{"compound": "ScHf4Mo4Sn3B12", "space_group": "P-3m1", "system": "(0001) surface", "method": "the study of adsorption in HSE06 (starting from r²SCAN's structures)", "DFT-HSE06 adsorption energy of atomic hydrogen [eV]": 0.54, "energy of adsorption of CO from the Heyd–Scuseria–Ernzerhof (HSE06) functional [eV]": -0.75, "ΔE_ads(H) − ΔE_ads(CO) (HSE06) [eV]": 1.29}
{"compound": "Mg3YN3", "space_group": "P63/mmc, hexagonal", "method": "r²SCAN", "magnetic moment per atom [μ_B/atom]": 0.00}
{"compound": "ordered Sn0.125Ge0.5Si0.375", "space_group": "I-42m, tetragonal", "method": "HSE06", "calculated energy gap [eV]": 0.98}
{"compound": "GaAl3N4", "space_group": "Pmn21", "method": "r²SCAN", "rigidity modulus [GPa]": 128, "Young's modulus [GPa]": 318}
{"compound": "PdLaSb", "space_group": "P63/mmc, hexagonal", "method": "r²SCAN+rVV10", "rigidity modulus [GPa]": 36, "Young's modulus [GPa]": 95}
{"compound": "GaMnN2", "space_group": "Pna21, orthorhombic", "method": "r²SCAN", "magnetic moment per atom [μ_B/atom]": 0.00}
{"compound": "Pm2Y2O5Se", "space_group": "P-3m1", "method": "r²SCAN", "remark": "4f moments left out", "magnetic moment per atom [μ_B/atom]": 0.00}
{"compound": "AuCs4I3", "space_group": "P4/mmm, tetragonal", "method": "r²SCAN+rVV10", "calculated energy gap [eV]": 3.09}
{"compound": "NaRh2Al", "space_group": "Fm-3m", "method": "r²SCAN", "crystallographic density D_x [g/cc]": 7.49, "formation energy with respect to competing phases [meV per atom]": 329, "atomisation energy per atom [eV/atom]": 4.14, "DOS at the Fermi level [per eV per atom]": 0.51}
{"compound": "Au2V2TiC2", "space_group": "R-3m, rhombohedral", "method": "r²SCAN", "bulk modulus B_0 [GPa]": 186}
{"compound": "VO10N3", "space_group": "P21/c, monoclinic", "method": "r²SCAN+rVV10", "crystallographic density D_x [g/cc]": 2.45, "formation energy with respect to competing phases [meV per atom]": -28, "atomisation energy per atom [eV/atom]": 4.23}
{"compound": "Fe2LuP2", "space_group": "I4/mmm, tetragonal", "system": "(1 1 6) facet, ISPIN = 1", "method": "r²SCAN", "surface energy per unit area [J/m2]": 1.82}
{"compound": "TaIn4Ni8Te8", "space_group": "P63/mmc, hexagonal", "system": "(10-12) facet, ISPIN = 1", "method": "r²SCAN+rVV10", "surface energy per unit area [J/m2]": 1.00}
{"compound": "Ti4P2N3", "space_group": "P63/mmc, hexagonal", "method": "r²SCAN", "formation energy [eV/atom]": -1.44}
{"compound": "ordered Hf0.4Zr0.2Ti0.4OsIrAl", "space_group": "P4mm, tetragonal", "method": "r²SCAN", "bulk modulus B_0 [GPa]": 241}
{"compound": "AgC12As4N12F31", "space_group": "P1, triclinic", "method": "HSE06+D3", "calculated E_g^dir [eV]": 3.15, "crystallographic density D_x [g/cc]": 2.62}
{"compound": "Mg4Cd4O3F12", "space_group": "R3m, rhombohedral", "system": "(0001) facet, alternate slab termination", "method": "r²SCAN+rVV10", "remark": "perhaps lowered by a distortion", "surface energy per unit area [J/m2]": 0.92}
{"compound": "Cu4TlS3", "space_group": "P4/mmm, tetragonal", "system": "(1 0 3) facet", "method": "r²SCAN", "remark": "perhaps lowered by a distortion", "surface energy per unit area [J/m2]": 0.23}
{"compound": "ordered Mg0.75Cd0.25S", "space_group": "Pm-3m, cubic", "method": "r²SCAN+rVV10", "crystallographic density D_x [g/cc]": 3.58, "formation energy with respect to competing phases [meV per atom]": 36, "atomisation energy per atom [eV/atom]": 3.81}
{"compound": "Cs2H", "space_group": "P42/mnm, tetragonal", "method": "r²SCAN", "crystallographic density D_x [g/cc]": 2.91, "formation energy with respect to competing phases [meV per atom]": 87, "atomisation energy per atom [eV/atom]": 1.32, "DOS at the Fermi level [per eV per atom]": 0.33}
{"compound": "Sr3Al2P4", "space_group": "C2/c", "method": "r²SCAN", "crystallographic density D_x [g/cc]": 3.27, "atomisation energy per atom [eV/atom]": 4.10}
{"compound": "Ge3Ta4O16", "space_group": "I-43m, cubic", "method": "HSE06", "calculated energy gap [eV]": 6.01}
{"compound": "AlRh2Ni2NaKSi3", "space_group": "P4mm, tetragonal", "method": "r²SCAN+rVV10", "volume per atom [Å³ per atom]": 18.0}
{"compound": "VTi8B18", "space_group": "P6/mmm, hexagonal", "method": "PBEsol", "volume per atom [Å³ per atom]": 8.3}
{"compound": "MnPd4Cd3", "space_group": "P21/m", "method": "r²SCAN", "formation energy [eV/atom]": -0.46}
{"compound": "Sn4TiGe3O12", "space_group": "P-1, triclinic", "method": "r²SCAN", "formation energy [eV/atom]": -1.88}
{"compound": "Ni8RuPt7", "space_group": "P4/mmm", "method": "r²SCAN", "formation energy [eV/atom]": -0.09}
{"compound": "Hf2SrN3", "space_group": "P-3m1, trigonal", "system": "face: (0 1 2)", "method": "r²SCAN", "E_surf of the energetically most favourable (012) termination [J/m2]": 1.18, "(012) work function for the energetically most favorable termination [eV]": 1.84}
{"compound": "Rh2BeO4", "space_group": "Pnma, orthorhombic", "system": "(2 0 1) facet", "method": "r²SCAN", "remark": "may be polar", "surface energy per unit area [J/m2]": 2.13}
{"compound": "Mo3Ni2Na2O12", "space_group": "P-1, triclinic", "method": "r²SCAN+U", "bulk modulus B_0 [GPa]": 53}
{"compound": "Au2MgTm", "space_group": "Fm-3m, cubic", "method": "r²SCAN", "rigidity modulus [GPa]": 29, "Young's modulus [GPa]": 79}
{"compound": "KPbBiTeO6", "space_group": "R3", "method": "HSE06", "calculated E_g^dir [eV]": 4.28, "calculated E_g^SOC [eV]": 3.69}